First-principles data

Within r2SCAN+rVV10, BaCaRh2Si2 in P4mm, #99 is found to have a J_s of 0.028 T and a spin polarisation at the Fermi level of -33 %.
Within r2SCAN, Co3Ga in Immm, #71 is found to have a J_s of 1.31 T and a spin polarisation at the Fermi level of -50 %.
Within r2SCAN, Zr2TiZnN in P4/mmm, #123 is found to have a J_s of 0.13 T and a spin polarisation at the Fermi level of -28 %.
Sr2MgRuO6 in R-3, #148 was studied in r2SCAN, where its J_s equals 0.19 T and its spin polarisation at the Fermi level equals 100 %.
FeRuIrGa in F-43m, #216 was studied in r2SCAN, where its J_s equals 0.91 T and its spin polarisation at the Fermi level equals 59 %.
Within r2SCAN+U, Ti2VO5(OH) in P21/c, #14 is found to have a J_s of 0.24 T.
Within r2SCAN, Zr2Fe3Ni4 in C2/m, #12 is found to have a J_s of 0.75 T and a spin polarisation at the Fermi level of -33 %.
Within r2SCAN+rVV10, Sr4BiAsN in Cmcm, #63 is found to have a J_s of 0.023 T and a spin polarisation at the Fermi level of -25 %.
Mn2NiRh5B2 in P4/mbm, #127 was studied in r2SCAN, where its J_s equals 0.15 T and its spin polarisation at the Fermi level equals -17 %.
MnFe6Co2 in C2/m was studied in r2SCAN, where its J_s equals 2.53 T and its spin polarisation at the Fermi level equals -58 %.
Rb3Ag2FeCl9 in P-3m1 was studied in r2SCAN+U+rVV10, where its J_s equals 0.12 T and its spin polarisation at the Fermi level equals 99 %.
Ag2MgGaS4 in I-4 was studied in r2SCAN, where its J_s equals 0.034 T and its spin polarisation at the Fermi level equals -15 %.
Fe2Ge in P-62m, #189 was studied in r2SCAN, where its J_s equals 1.38 T and its spin polarisation at the Fermi level equals -54 %.
Within r2SCAN, CoNi2Pt3 in Cmmm, #65 is found to have a J_s of 0.75 T and a spin polarisation at the Fermi level of -65 %.
Ba3YPd2O9 in P-3m1, #164 was studied in r2SCAN, where its J_s equals 0.055 T and its spin polarisation at the Fermi level equals -94 %.
Mn6AlGe in P4/mmm, #123 was studied in r2SCAN, where its J_s equals 0.022 T and its spin polarisation at the Fermi level equals -8 %.
Within r2SCAN, Ti6RuAs2 in P-62m, #189 is found to have a J_s of 0.11 T and a spin polarisation at the Fermi level of -10 %.
Within r2SCAN, MgMnVS4 in Imm2, #44 is found to have a J_s of 0.52 T and a spin polarisation at the Fermi level of 100 %.
Within r2SCAN, GdSc(BO3)2 in R-3, #148 is found to have a J_s of 0.73 T.
Within r2SCAN, Zr3VZn8 in R3m, #160 is found to have a J_s of 0.078 T and a spin polarisation at the Fermi level of 0.0 %.
Y4Mg3Fe2 in P2/m, #10 was studied in r2SCAN, where its J_s equals 0.15 T and its spin polarisation at the Fermi level equals -12 %.
Cs3Li2UCl9 in P-3m1 was studied in r2SCAN+U, where its J_s equals 0.052 T.
Within r2SCAN+U, Ba6La2Co4O15 in Cc, #9 is found to have a J_s of 0.22 T.
HfFeCo2B in P4/mmm, #123 was studied in r2SCAN, where its J_s equals 0.29 T and its spin polarisation at the Fermi level equals 28 %.
Within r2SCAN, Fe7Zn in Fm-3m, #225 is found to have a J_s of 2.30 T and a spin polarisation at the Fermi level of -55 %.
Within r2SCAN+rVV10, Rb3Pb2US6 in C2/m, #12 is found to have a J_s of 0.034 T.
U2Pu3NbN6 in C2/m, #12 was studied in r2SCAN, where its J_s equals 0.89 T and its spin polarisation at the Fermi level equals -74 %.
La9In4 in I4/m was studied in r2SCAN, where its J_s equals 0.023 T and its spin polarisation at the Fermi level equals -14 %.
K2IrBr2F4 in C2/m, #12 was studied in r2SCAN, where its J_s equals 0.058 T.
EuAl3AmO7 in Cmm2 was studied in r2SCAN, where its J_s equals 0.95 T and its spin polarisation at the Fermi level equals 100 %.
Within r2SCAN+rVV10, RbMnPaS3 in Cmcm, #63 is found to have a J_s of 0.23 T and a spin polarisation at the Fermi level of -100 %.
CoFe2PaO6 in Pc, #7 was studied in r2SCAN+U, where its J_s equals 0.21 T.